DFT results

Q: What does r²SCAN give for substitutional Mn on a Si site at the C54 TiSi2(001)/Ru(0001) coincidence interface (substituting on the most compressed Si site, one solute atom per 0.79 nm², matched at 1:3 surface cells, rotated by 29.9°, Ru strained by 2% and 1.4%, with a the shortest axis and c the longest) (remark: not checked against measurements; an idealized interface, with no sites tried inside the Ru)?
A: The E_seg relative to a substitutional site in bulk TiSi2 (negative if bound) is -0.71 eV.